DFT results

Compound & Symmetry & Functional & Result \\
\hline
potassium bismuth zinc chloride (KBiZn2Cl8) & R-3, rhombohedral & r2SCAN+rVV10 & calculated least direct gap with spin-orbit coupling 2.75 eV \\
intermetallic CaPt2Au4 & I4/mmm, tetragonal & r2SCAN & field gradient Vzz (Ca) 1.61 ×10²¹ V/m²; field gradient's asymmetry (Ca) 0.00; quadrupole coupling size (Ca) 1.59 MHz; highest NQR line (Ca) 0.340 MHz \\
potassium actinium zirconium sulfide (K3Ac3ZrS8) & R-3m, rhombohedral & r2SCAN+rVV10 & mean Bader charge (K) 0.82 e; mean Bader charge (Ac) 2.06 e; mean Bader charge (Zr) 2.24 e; mean Bader charge (S) -1.36 e \\
strontium platinum tin oxide (Sr2PtSnO6) & P21/c, monoclinic & HSE06 & calculated least direct gap 2.23 eV; calculated band gap with spin-orbit coupling 2.18 eV; calculated least direct gap with spin-orbit coupling 2.18 eV \\